Computed values

Q: What does r2SCAN+rVV10 give for a gain peak (mostly the antisymmetric deformation of CH3 bonded to Si) in the infrared difference spectrum (after less before, reacting groups only, field normal to the surface, 20 cm-1 line width) of the step SiH3CH3(g) → SiH3* + CH3* (at two bonded surface atoms (bare Si and bare Si)) on H/Si(110) (H-capped everywhere but the reacting site) (in-plane cell area of 1.3 nm²) (remark: the product may have lower forms)?
A: The harm. freq. is 1432 cm^-1.

Q: What does r2SCAN+rVV10 give for the band of the bend of OH bonded to Si (mixed with the Si-O stretch of OH bonded to Si; the lower in wavenumber of 2 such; one mode per cell) at the reacting site after the step O-H* + O-Hf(OH)3* → (O)2Hf(OH)2* + H2O (earlier: HfCl4 binds at O-H and loses Cl as HCl, then H2O replaces the grafted group's Cl with OH, releasing HCl (three times)) on amorphous SiO2 surface with 4.1 OH groups per nm² (in-plane cell area of 1.5 nm²) (remark: such values missed their lab check in r2SCAN+rVV10; one small patch, and a learned potential made the glass; the product may have lower forms)?
A: The harm. freq. is 957 cm^-1.

Task: estimate the rev-vdW-DF2 result for the band of the N-H stretch of weakly hydrogen-bonded NH bonded to two Si (2 modes per cell) at the reacting site before the step N-H* + SiHCl3 → N-SiHCl2* + HCl on (0001) surface of β-Si3N4 bearing 6.0 NH2 and 6.0 NH per square nanometer (in-plane cell area of 1.5 nm²) (remark: such values missed their lab check in r2SCAN+rVV10).
Answer: intensity-weighted centroid of the harmonic frequencies 3260 cm^-1

Q: What does DFT (PBEsol) give for the band of the rock of CH3 bonded to Al (the lower in wavenumber of 2 such; one mode per cell) at the reacting site after the step AlMe2(OiPr) → AlMe(OiPr)* + Me* on bare Ru(0001) (1.0 nm² cell) (remark: such values missed their lab check in r2SCAN+rVV10; the product may have lower forms)?
A: The harm. freq. is 587 cm^-1.

Q: What does rev-vdW-DF2 give for the band of the Al-C stretch of CH3 bonded to Al (mixed with the motion of the slab's own bonds; one mode per cell) at the reacting site after the step AlMe2* → AlMe* + Me* (earlier: AlMe3 monomer dissociates at its bond to Me) on bare amorphous InGaZnO4 (1.2 nm² cell) (remark: such values missed their lab check in r2SCAN+rVV10; one small patch, and a learned potential made the glass; the product may have lower forms)?
A: The harm. freq. is 625 cm^-1.

Task: estimate the rev-vdW-DF2 result for the band of the rock of NH2 bonded to Al (mixed with the Al-N stretch of NH2 bonded to Al; 2 modes per cell) at the reacting site after the step N-H* + MoO2Cl2 → N-MoO2Cl* + HCl on (NH2 + H)/AlN(10-10) at full coverage (one NH2 atop each surface Al, one H atop each surface N) (in-plane cell area of 0.9 nm²) (remark: the product may have lower forms).
Answer: intensity-weighted centroid of the harmonic frequencies 741 cm^-1

Task: estimate the DFT (r2SCAN) result for Hf-site La complexed with H at an interstitial site (La(Hf)–H(i)) in monoclinic hafnium oxide [P21/c, monoclinic] (charge +1, C1 symmetry, local vibrational mode: the 2nd highest of 2, a bend or wag of H across its bond to O).
Answer: harm. freq. 874 cm^-1 and harmonic vibrational frequency with ¹⁸O substituted for ¹⁶O at an O site 0.98 Å from the defect H atom 870 cm^-1